Simulation summary

[PBEsol ΔSCF on HSE06 geometries] Al2O3/In0.5Ga0.5As(001) stack (As-terminated substrate), As atom (bonded to 1 Ga at 2.47 Å, 1 As at 2.49 Å and 1 In at 2.65 Å; 2.3 Å from the defect's centre; 1.0 Å into the In0.5Ga0.5As from the interface) at a regular As-As bond with added H (charge +1; 1.4 Å into the In0.5Ga0.5As from the interface) in a stack (remark: atoms' shifts narrowly missed their lab check; one small model of the interface; the alloy is an ordered stand-in): As 3d binding energy shift with respect to the same atom without the defect = 0.11 eV, As 3d binding-energy shift excluding final-state screening, vs. the same atom with no defect = 0.08 eV, final-state relaxation contribution to the As 3d BE shift vs. the same atom with no defect = 0.03 eV
[PBEsol ΔSCF on r2SCAN geometries] cubic BAs in F-43m, Ti on B's site, charge +1, atom: As with 3 B at 2.03 to 2.11 Å and 1 Ti at 2.33 Å, 2.3 Å from the defect (remark: such values missed their lab check): As 3d XPS chemical shift relative to the defect-free host = -0.03 eV
[r2SCAN ΔSCF] GaAs, vacancy–B complex (VAs–BGa), charge +1, atom: As with 1 B at 2.05 Å and 3 Ga at 2.51 to 2.52 Å, 2.1 Å from the defect (remark: such values missed their lab check; one k-point can split like atoms by about 0.3 eV): As 3d XPS chemical shift relative to the defect-free host = 0.54 eV, initial-state component of the arsenic 3d XPS chemical shift, referenced to the defect-free host = 0.53 eV, final-state contribution to the As 3d core-level shift relative to the perfect crystal = 0.01 eV
[r2SCAN ΔSCF] alpha-quartz SiO2 in P3221, As on Si's site, charge -1, atom: As with 4 O at 1.83 to 1.94 Å, part of the defect (remark: such values missed their lab check): ΔEB(As 3d) relative to As_Si (q = +1) = -4.84 eV, initial-state As 3d binding-energy shift with respect to the As_Si defect with charge +1 = -5.16 eV, final-state relaxation contribution to the As 3d BE shift (reference: As on the Si sublattice at charge +1) = 0.32 eV